Computed values

gas-phase ligand exchange Si(CH3)3(N(CH3)2) + Si2H6 → SiH(CH3)3 + CH3N(CH3)SiH2SiH3; transition-state theory with Eckart tunneling on PW6B95-D3(BJ)//ωB97X-D3(BJ) (remark: not checked against measurements); log10 k at 100 °C (high-pressure limit, k in cm³ molecule⁻¹ s⁻¹): -32.2; log10 k at 200 °C (high-pressure limit, k in cm³ molecule⁻¹ s⁻¹): -28.7; log10 k at 300 °C (high-pressure limit, k in cm³ molecule⁻¹ s⁻¹): -26.4; log10 k at 400 °C (high-pressure limit, k in cm³ molecule⁻¹ s⁻¹): -24.8
reaction Rh(acac) + SiH₂Cl₂ → Rh(SiH₂Cl)(acac)Cl in the gas phase, acac: acetylacetonate; transition-state theory with Eckart tunneling on PBE0-D3(BJ)//ωB97X-D3(BJ) (remark: the same calculation in ωB97M-V missed its lab check on rates; in ωB97M-V at 300 °C it's limited by collisions, so only an upper bound; a ground state's spin is unsure; needs a change of spin, so may be far slower; overstated, as the saddle lies below the reactants; may be far slower at low pressure); log10 of the high-pressure-limit rate constant (cm³ molecule⁻¹ s⁻¹) for the singlet pathway at 100 °C: -9.6; log10 of the high-pressure-limit rate constant (cm³ molecule⁻¹ s⁻¹) for the singlet pathway at 200 °C: -9.5; log10 of the high-pressure-limit rate constant (cm³ molecule⁻¹ s⁻¹) for the singlet pathway at 300 °C: -9.5; log10 of the high-pressure-limit rate constant (cm³ molecule⁻¹ s⁻¹) for the singlet pathway at 400 °C: -9.4
gas-phase reaction Si(CH3)2(N(CH3)2)2 + SiH(NH2)3 → SiH(CH3)2(N(CH3)2) + Si(NH2)3(N(CH3)2), second reactant: a molecular model of a hydride on nitride; surface modeled: silicon nitride; transition-state theory with Eckart tunneling on r2SCAN-D4//ωB97X-D3(BJ) (remark: not checked against measurements); log10 k at 100 °C (high-pressure limit, k in cm³ molecule⁻¹ s⁻¹): -29.9; log10 k at 200 °C (high-pressure limit, k in cm³ molecule⁻¹ s⁻¹): -27.2; log10 k at 300 °C (high-pressure limit, k in cm³ molecule⁻¹ s⁻¹): -25.4; log10 k at 400 °C (high-pressure limit, k in cm³ molecule⁻¹ s⁻¹): -24.1
gas-phase oxidative addition MoCp(CO)(NO) + H2 → MoH2Cp(CO)(NO); transition-state theory with Eckart tunneling on r2SCAN-D4//ωB97X-D3(BJ) (ωB97X-V for some structures) (remark: the same calculation in ωB97M-V missed its lab check on rates; needs a change of spin, so may be far slower; may be far slower at low pressure; the pair may be trapped as a complex; a path in another spin may be far faster); log10 of the rate constant in cm³ molecule⁻¹ s⁻¹ (100 °C, quintet path, high-pressure limit): -38.5; log10 of the rate constant in cm³ molecule⁻¹ s⁻¹ (200 °C, quintet path, high-pressure limit): -32.6; log10 of the rate constant in cm³ molecule⁻¹ s⁻¹ (300 °C, quintet path, high-pressure limit): -28.8; log10 of the rate constant in cm³ molecule⁻¹ s⁻¹ (400 °C, quintet path, high-pressure limit): -26.0
gas-phase silylation Cu(P(CH3)3)(acac) + SiH4 → Cu(P(CH3)3)(SiH3) + Hacac, Hacac: acetylacetone (enol), acac: acetylacetonate; transition-state theory with Eckart tunneling on PBE0-D3(BJ)//ωB97X-D3(BJ) (remark: not checked against measurements); log10 k at 100 °C (high-pressure limit, k in cm³ molecule⁻¹ s⁻¹): -26.0; log10 k at 200 °C (high-pressure limit, k in cm³ molecule⁻¹ s⁻¹): -23.4; log10 k at 300 °C (high-pressure limit, k in cm³ molecule⁻¹ s⁻¹): -21.6; log10 k at 400 °C (high-pressure limit, k in cm³ molecule⁻¹ s⁻¹): -20.3
bimolecular gas-phase abstraction step OH + Ga(C₂H₅)₃ → H₂O + Ga(C₂H₄)(C₂H₅)₂; transition-state theory with Eckart tunneling on ωB97M-V//ωB97X-D3(BJ) (remark: in ωB97M-V at 300 °C it's limited by collisions, so only an upper bound; overstated, as the saddle lies below the reactants); log10 k at 100 °C (high-pressure limit, k in cm³ molecule⁻¹ s⁻¹): -9.2; log10 k at 200 °C (high-pressure limit, k in cm³ molecule⁻¹ s⁻¹): -9.2; log10 k at 300 °C (high-pressure limit, k in cm³ molecule⁻¹ s⁻¹): -9.2; log10 k at 400 °C (high-pressure limit, k in cm³ molecule⁻¹ s⁻¹): -9.1
the gas-phase reaction Al(CH3)3 + SiH3OH → Al(OSiH3)(CH3)2 + CH4, second reactant: a molecular model of a lone silanol, in its smallest model; surface modeled: silica; transition-state theory with Eckart tunneling on ωB97M-V//ωB97X-D3(BJ) (remark: not checked against measurements; overstated, as the saddle lies below the reactants); log10 k at 100 °C (high-pressure limit, k in cm³ molecule⁻¹ s⁻¹): -11.6; log10 k at 200 °C (high-pressure limit, k in cm³ molecule⁻¹ s⁻¹): -12.2; log10 k at 300 °C (high-pressure limit, k in cm³ molecule⁻¹ s⁻¹): -12.5; log10 k at 400 °C (high-pressure limit, k in cm³ molecule⁻¹ s⁻¹): -12.7
the gas-phase ligand exchange MoF6 + AlH3 → MoHF5 + AlH2F; transition-state theory with Eckart tunneling on PW6B95-D3(BJ)//ωB97X-D3(BJ) (remark: not checked against measurements; overstated, as the saddle lies below the reactants); log10 k at 100 °C (high-pressure limit, k in cm³ molecule⁻¹ s⁻¹): -11.5; log10 k at 200 °C (high-pressure limit, k in cm³ molecule⁻¹ s⁻¹): -11.7; log10 k at 300 °C (high-pressure limit, k in cm³ molecule⁻¹ s⁻¹): -11.8; log10 k at 400 °C (high-pressure limit, k in cm³ molecule⁻¹ s⁻¹): -11.8
gas-phase protolysis Ru(C2H5)Cp(CO)2 + HN(CH3)2 → Ru(N(CH3)2)Cp(CO)2 + C2H6; transition-state theory with Eckart tunneling on PW6B95-D3(BJ)//ωB97X-D3(BJ) (remark: the same calculation in ωB97M-V missed its lab check on rates); log10 k at 100 °C (high-pressure limit, k in cm³ molecule⁻¹ s⁻¹): -45.7; log10 k at 200 °C (high-pressure limit, k in cm³ molecule⁻¹ s⁻¹): -39.5; log10 k at 300 °C (high-pressure limit, k in cm³ molecule⁻¹ s⁻¹): -35.2; log10 k at 400 °C (high-pressure limit, k in cm³ molecule⁻¹ s⁻¹): -32.2
the gas-phase ligand exchange NbBr5 + SiH3N(CH3)2 → Nb(N(CH3)2)Br4 + SiH3Br; transition-state theory with Eckart tunneling on ωB97M-V//ωB97X-D3(BJ) (remark: not checked against measurements); log10 k at 100 °C (high-pressure limit, k in cm³ molecule⁻¹ s⁻¹): -20.3; log10 k at 200 °C (high-pressure limit, k in cm³ molecule⁻¹ s⁻¹): -19.5; log10 k at 300 °C (high-pressure limit, k in cm³ molecule⁻¹ s⁻¹): -19.0; log10 k at 400 °C (high-pressure limit, k in cm³ molecule⁻¹ s⁻¹): -18.5
gas-phase reaction Mo(CO)5 + SiH3NHSiH3 → MoH(N(SiH3)2)(CO)5, second reactant: a molecular model of an imide bridge; surface modeled: silicon nitride; transition-state theory with Eckart tunneling on PBE0-D3(BJ)//ωB97X-D3(BJ) (remark: not checked against measurements); log10 k at 100 °C (high-pressure limit, k in cm³ molecule⁻¹ s⁻¹): -27.5; log10 k at 200 °C (high-pressure limit, k in cm³ molecule⁻¹ s⁻¹): -25.0; log10 k at 300 °C (high-pressure limit, k in cm³ molecule⁻¹ s⁻¹): -23.3; log10 k at 400 °C (high-pressure limit, k in cm³ molecule⁻¹ s⁻¹): -22.0
the gas-phase silylation Si(OCH3)4 + Si2H6 → CH3OSi(OCH3)(SiH3)OCH3 + SiH3OCH3; transition-state theory with Eckart tunneling on PW6B95-D3(BJ)//ωB97X-D3(BJ) (remark: not checked against measurements); log10 k at 100 °C (high-pressure limit, k in cm³ molecule⁻¹ s⁻¹): -39.5; log10 k at 200 °C (high-pressure limit, k in cm³ molecule⁻¹ s⁻¹): -34.3; log10 k at 300 °C (high-pressure limit, k in cm³ molecule⁻¹ s⁻¹): -31.0; log10 k at 400 °C (high-pressure limit, k in cm³ molecule⁻¹ s⁻¹): -28.5
gas-phase silyl group transfer between Zn(C₂H₅)₂ and SiH₄ producing Zn(C₂H₅)(SiH₃) and C₂H₆; transition-state theory with Eckart tunneling on CCSD(T)//ωB97X-D3(BJ) (remark: not checked against measurements; its basis overbinds saddles with such heavy atoms, so the barrier is probably too low); log10 k at 100 °C (high-pressure limit, k in cm³ molecule⁻¹ s⁻¹): -35.8; log10 k at 200 °C (high-pressure limit, k in cm³ molecule⁻¹ s⁻¹): -31.1; log10 k at 300 °C (high-pressure limit, k in cm³ molecule⁻¹ s⁻¹): -27.9; log10 k at 400 °C (high-pressure limit, k in cm³ molecule⁻¹ s⁻¹): -25.6
gas-phase silylation Nb((CH3)3CN)(N(CH3)2)3 + Si2H6 → Nb((CH3)3CN)(N(CH3)2)2(SiH3) + SiH3N(CH3)2; transition-state theory with Eckart tunneling on ωB97M-V//ωB97X-D3(BJ) (remark: not checked against measurements); log10 k at 100 °C (high-pressure limit, k in cm³ molecule⁻¹ s⁻¹): -23.5; log10 k at 200 °C (high-pressure limit, k in cm³ molecule⁻¹ s⁻¹): -21.9; log10 k at 300 °C (high-pressure limit, k in cm³ molecule⁻¹ s⁻¹): -20.9; log10 k at 400 °C (high-pressure limit, k in cm³ molecule⁻¹ s⁻¹): -20.1
ligand redistribution SiH₂Cl₂(g) + SiH₂I₂(g) → SiHCl₂I(g) + SiH₃I(g); transition-state theory with Eckart tunneling on r2SCAN-D4//ωB97X-D3(BJ) (remark: not checked against measurements); log10 k at 100 °C (high-pressure limit, k in cm³ molecule⁻¹ s⁻¹): -37.3; log10 k at 200 °C (high-pressure limit, k in cm³ molecule⁻¹ s⁻¹): -32.5; log10 k at 300 °C (high-pressure limit, k in cm³ molecule⁻¹ s⁻¹): -29.3; log10 k at 400 °C (high-pressure limit, k in cm³ molecule⁻¹ s⁻¹): -27.1
oxidative addition Ir(acac)(CO)₂ (g) + Si₂H₆ (g) → Ir(SiH₃)₂(acac)(CO)₂ (g), acac: acetylacetonate; transition-state theory with Eckart tunneling on ωB97M-V//ωB97X-D3(BJ) (remark: this method missed its lab check on rates; may be far slower at low pressure); log10 k at 100 °C (high-pressure limit, k in cm³ molecule⁻¹ s⁻¹): -25.3; log10 k at 200 °C (high-pressure limit, k in cm³ molecule⁻¹ s⁻¹): -23.0; log10 k at 300 °C (high-pressure limit, k in cm³ molecule⁻¹ s⁻¹): -21.6; log10 k at 400 °C (high-pressure limit, k in cm³ molecule⁻¹ s⁻¹): -20.5
gas-phase reaction Si(CH3)2(N(CH3)2)2 + cyclo[CH2SiH2CH2SiH2] → Si(CH3)2(N(CH3)2)(CH2SiH2CH2SiH2N(CH3)2), second reactant: a molecular model of a carbosilane ring of two Si; surface modeled: a low-k organosilicate; transition-state theory with Eckart tunneling on PW6B95-D3(BJ)//ωB97X-D3(BJ) (remark: not checked against measurements); log10 k at 100 °C (high-pressure limit, k in cm³ molecule⁻¹ s⁻¹): -38.0; log10 k at 200 °C (high-pressure limit, k in cm³ molecule⁻¹ s⁻¹): -33.6; log10 k at 300 °C (high-pressure limit, k in cm³ molecule⁻¹ s⁻¹): -30.7; log10 k at 400 °C (high-pressure limit, k in cm³ molecule⁻¹ s⁻¹): -28.6
homogeneous gas reaction ZnCl₂ + H → ZnCl + HCl (abstraction by H); transition-state theory with Eckart tunneling on PW6B95-D3(BJ)//ωB97X-D3(BJ); log10 k at 100 °C (high-pressure limit, k in cm³ molecule⁻¹ s⁻¹): -12.7; log10 k at 200 °C (high-pressure limit, k in cm³ molecule⁻¹ s⁻¹): -12.0; log10 k at 300 °C (high-pressure limit, k in cm³ molecule⁻¹ s⁻¹): -11.6; log10 k at 400 °C (high-pressure limit, k in cm³ molecule⁻¹ s⁻¹): -11.3
the gas-phase oxygen transfer RhCl(PF3) + N2O → RhOCl(PF3) + N2; transition-state theory with Eckart tunneling on PBE0-D3(BJ)//ωB97X-D3(BJ) (remark: the same calculation in ωB97M-V missed its lab check on rates); log10 k at 100 °C (high-pressure limit, k in cm³ molecule⁻¹ s⁻¹): -23.2; log10 k at 200 °C (high-pressure limit, k in cm³ molecule⁻¹ s⁻¹): -21.2; log10 k at 300 °C (high-pressure limit, k in cm³ molecule⁻¹ s⁻¹): -19.8; log10 k at 400 °C (high-pressure limit, k in cm³ molecule⁻¹ s⁻¹): -18.8
bimolecular gas-phase addition step CH₃OH + CrO₂Cl₂ → CrO(CH₃O)(OH)Cl₂; transition-state theory with Eckart tunneling on PBE0-D3(BJ)//ωB97X-D3(BJ) (remark: not checked against measurements; may be far slower at low pressure); log10 k at 100 °C (high-pressure limit, k in cm³ molecule⁻¹ s⁻¹): -31.3; log10 k at 200 °C (high-pressure limit, k in cm³ molecule⁻¹ s⁻¹): -27.8; log10 k at 300 °C (high-pressure limit, k in cm³ molecule⁻¹ s⁻¹): -25.5; log10 k at 400 °C (high-pressure limit, k in cm³ molecule⁻¹ s⁻¹): -23.8
reaction of TiF₄ with HCOOH to form Ti(HCOO)F₃ and HF in the gas phase; transition-state theory with Eckart tunneling on PW6B95-D3(BJ)//ωB97X-D3(BJ) (remark: the same calculation in ωB97M-V missed its lab check on rates); log10 k at 100 °C (high-pressure limit, k in cm³ molecule⁻¹ s⁻¹): -18.3; log10 k at 200 °C (high-pressure limit, k in cm³ molecule⁻¹ s⁻¹): -17.3; log10 k at 300 °C (high-pressure limit, k in cm³ molecule⁻¹ s⁻¹): -16.6; log10 k at 400 °C (high-pressure limit, k in cm³ molecule⁻¹ s⁻¹): -16.1
the gas-phase abstraction RhH(CO)4 + H → Rh(CO)4 + H2; transition-state theory with Eckart tunneling on r2SCAN-D4//ωB97X-D3(BJ) (remark: not checked against measurements); log10 k at 100 °C (high-pressure limit, k in cm³ molecule⁻¹ s⁻¹): -9.1; log10 k at 200 °C (high-pressure limit, k in cm³ molecule⁻¹ s⁻¹): -9.3; log10 k at 300 °C (high-pressure limit, k in cm³ molecule⁻¹ s⁻¹): -9.4; log10 k at 400 °C (high-pressure limit, k in cm³ molecule⁻¹ s⁻¹): -9.5
gas-phase reaction Hf(CH3)2Cp2 + Si(OH)(OSiH3)3 → Hf(CH3)Cp2(OH) + Si(CH3)(OSiH3)3, second reactant: a molecular model of a lone silanol; surface modeled: silica; transition-state theory with Eckart tunneling on ωB97M-V//ωB97X-D3(BJ) (remark: not checked against measurements); log10 k at 100 °C (high-pressure limit, k in cm³ molecule⁻¹ s⁻¹): -27.0; log10 k at 200 °C (high-pressure limit, k in cm³ molecule⁻¹ s⁻¹): -25.4; log10 k at 300 °C (high-pressure limit, k in cm³ molecule⁻¹ s⁻¹): -24.3; log10 k at 400 °C (high-pressure limit, k in cm³ molecule⁻¹ s⁻¹): -23.5
ligand redistribution MoF₆(g) + TiCl₄(g) → MoClF₅(g) + TiCl₃F(g); transition-state theory with Eckart tunneling on r2SCAN-D4//ωB97X-D3(BJ) (ωB97X-V for some structures) (remark: not checked against measurements); log10 k at 100 °C (high-pressure limit, k in cm³ molecule⁻¹ s⁻¹): -20.9; log10 k at 200 °C (high-pressure limit, k in cm³ molecule⁻¹ s⁻¹): -19.6; log10 k at 300 °C (high-pressure limit, k in cm³ molecule⁻¹ s⁻¹): -18.7; log10 k at 400 °C (high-pressure limit, k in cm³ molecule⁻¹ s⁻¹): -18.1
reaction of RhF₆ with HI to form RhF₅I and HF in the gas phase; transition-state theory with Eckart tunneling on ωB97M-V//ωB97X-D3(BJ) (remark: this method missed its lab check on rates; in ωB97M-V at 300 °C it's limited by collisions, so only an upper bound; needs a change of spin, so may be far slower; overstated, as the saddle lies below the reactants; a path in another spin may be far faster); decadic logarithm of the limiting high-pressure rate constant k∞ in cm³ molecule⁻¹ s⁻¹ at 100 °C on the quartet potential energy surface: -9.6; decadic logarithm of the limiting high-pressure rate constant k∞ in cm³ molecule⁻¹ s⁻¹ at 200 °C on the quartet potential energy surface: -9.6; decadic logarithm of the limiting high-pressure rate constant k∞ in cm³ molecule⁻¹ s⁻¹ at 300 °C on the quartet potential energy surface: -9.5; decadic logarithm of the limiting high-pressure rate constant k∞ in cm³ molecule⁻¹ s⁻¹ at 400 °C on the quartet potential energy surface: -9.5
the gas-phase oxidative addition Cu(hfac) + Si2H6 → Cu(SiH3)2(hfac), hfac: hexafluoroacetylacetonate; transition-state theory with Eckart tunneling on ωB97M-V//ωB97X-D3(BJ) (remark: this method missed its lab check on rates; in ωB97M-V at 300 °C it's limited by collisions, so only an upper bound; overstated, as the saddle lies below the reactants; may be far slower at low pressure); log10 k at 100 °C (high-pressure limit, k in cm³ molecule⁻¹ s⁻¹): -9.5; log10 k at 200 °C (high-pressure limit, k in cm³ molecule⁻¹ s⁻¹): -9.5; log10 k at 300 °C (high-pressure limit, k in cm³ molecule⁻¹ s⁻¹): -9.4; log10 k at 400 °C (high-pressure limit, k in cm³ molecule⁻¹ s⁻¹): -9.5
the gas-phase protolysis Al(C2H5)3 + N2H4 → Al(NH2NH)(C2H5)2 + C2H6; transition-state theory with Eckart tunneling on PW6B95-D3(BJ)//ωB97X-D3(BJ) (remark: the same calculation in ωB97M-V missed its lab check on rates); log10 k at 100 °C (high-pressure limit, k in cm³ molecule⁻¹ s⁻¹): -16.5; log10 k at 200 °C (high-pressure limit, k in cm³ molecule⁻¹ s⁻¹): -16.1; log10 k at 300 °C (high-pressure limit, k in cm³ molecule⁻¹ s⁻¹): -15.8; log10 k at 400 °C (high-pressure limit, k in cm³ molecule⁻¹ s⁻¹): -15.6
the gas-phase reaction Ti(N(CH3)2)4 + Si(OH)(NH2)3 → Ti(OSi(NH2)3)(N(CH3)2)3 + HN(CH3)2, second reactant: a molecular model of a silanol on nitride; surface modeled: silicon nitride; transition-state theory with Eckart tunneling on PW6B95-D3(BJ)//ωB97X-D3(BJ) (remark: not checked against measurements; overstated, as the saddle lies below the reactants); log10 k at 100 °C (high-pressure limit, k in cm³ molecule⁻¹ s⁻¹): -14.6; log10 k at 200 °C (high-pressure limit, k in cm³ molecule⁻¹ s⁻¹): -15.2; log10 k at 300 °C (high-pressure limit, k in cm³ molecule⁻¹ s⁻¹): -15.4; log10 k at 400 °C (high-pressure limit, k in cm³ molecule⁻¹ s⁻¹): -15.6
the gas-phase abstraction Ru(CH2CHCHCH2)(PhEt) + OH → Ru(cyclo[C(CH2CH2)CHCHCHCHCH])(CH2CHCHCH2) + H2O, PhEt: ethylbenzene; transition-state theory with Eckart tunneling on r2SCAN-D4//ωB97X-D3(BJ) (remark: not checked against measurements; overstated, as the saddle lies below the reactants); log10 k at 100 °C (high-pressure limit, k in cm³ molecule⁻¹ s⁻¹): -9.5; log10 k at 200 °C (high-pressure limit, k in cm³ molecule⁻¹ s⁻¹): -10.1; log10 k at 300 °C (high-pressure limit, k in cm³ molecule⁻¹ s⁻¹): -10.6; log10 k at 400 °C (high-pressure limit, k in cm³ molecule⁻¹ s⁻¹): -11.0
the gas-phase reaction MoOF4 + Si(NH2)(OSiH3)3 → MoO(NH2)F3 + SiF(OSiH3)3, second reactant: a molecular model of an amino group on oxide; surface modeled: silicon oxynitride; transition-state theory with Eckart tunneling on r2SCAN-D4//ωB97X-D3(BJ) (remark: not checked against measurements; overstated, as the saddle lies below the reactants); log10 k at 100 °C (high-pressure limit, k in cm³ molecule⁻¹ s⁻¹): -16.7; log10 k at 200 °C (high-pressure limit, k in cm³ molecule⁻¹ s⁻¹): -16.8; log10 k at 300 °C (high-pressure limit, k in cm³ molecule⁻¹ s⁻¹): -16.9; log10 k at 400 °C (high-pressure limit, k in cm³ molecule⁻¹ s⁻¹): -16.9
gas-phase ligand exchange SiHCl3 + Al(N(CH3)2)3 → SiCl3N(CH3)2 + AlH(N(CH3)2)2; transition-state theory with Eckart tunneling on PBE0-D3(BJ)//ωB97X-D3(BJ) (remark: not checked against measurements; part of the path wasn't followed, so the barrier may be higher; a far lower saddle may exist); log10 k at 100 °C (high-pressure limit, k in cm³ molecule⁻¹ s⁻¹): -16.8; log10 k at 200 °C (high-pressure limit, k in cm³ molecule⁻¹ s⁻¹): -16.6; log10 k at 300 °C (high-pressure limit, k in cm³ molecule⁻¹ s⁻¹): -16.4; log10 k at 400 °C (high-pressure limit, k in cm³ molecule⁻¹ s⁻¹): -16.2
reaction of AlF₃ with H₂O₂ to form Al(OOH)F₂ and HF in the gas phase; transition-state theory with Eckart tunneling on PBE0-D3(BJ)//ωB97X-D3(BJ) (remark: the same calculation in ωB97M-V missed its lab check on rates; overstated, as the saddle lies below the reactants; the pair may be trapped as a complex); log10 k at 100 °C (high-pressure limit, k in cm³ molecule⁻¹ s⁻¹): -13.9; log10 k at 200 °C (high-pressure limit, k in cm³ molecule⁻¹ s⁻¹): -13.6; log10 k at 300 °C (high-pressure limit, k in cm³ molecule⁻¹ s⁻¹): -13.4; log10 k at 400 °C (high-pressure limit, k in cm³ molecule⁻¹ s⁻¹): -13.3